DFT-r2SCAN gives an Ag2CaSrAs2(11-20) slab in #164 (6.7 Å thin film) a specific surface energy of 0.93 J/m^2.

DFT-HSE06 predicts that a ZnHgBeTe3(0 1 0) slab in #44 (6.4 Å thin film) has a specific surface energy of 0.26 J/m^2.

MACE-MPA-0 (machine-learned potential) predicts that a Cu2Ca2AsSb(11-20) slab in #187 (6.4 Å thin film) has a specific surface energy of 0.87 J/m^2.

rSCAN predicts that a Pb2K2AsSb(11-20) slab in #156 (8.8 Å thin film) (remark: doubtful: it includes the strain energy of another functional's geometry) has a specific surface energy of 0.37 J/m^2.

HSE03 gives the (10-10) surface of CoGa2Al6 in P-62m (5.9 Å film) (remark: doubtful: it includes the strain energy of another functional's geometry) a specific surface energy of 0.97 J/m^2.

SCAN+rVV10 gives a PdCaBN(1 0 0) slab in #129 (13.1 Å thin film) (remark: doubtful: it includes the strain energy of another functional's geometry) a specific surface energy of 1.55 J/m^2.

DFT-r2SCAN predicts that a L10 CuAu(1 0 1) slab in #123 (6.6 Å thin film) has a specific surface energy of 1.13 J/m^2.

DFT (LDA) predicts that a Ni2YMgSi2(10-10) slab in #164 (17.4 Å thin film) (remark: doubtful: it includes the strain energy of another functional's geometry) has a specific surface energy of 2.23 J/m^2.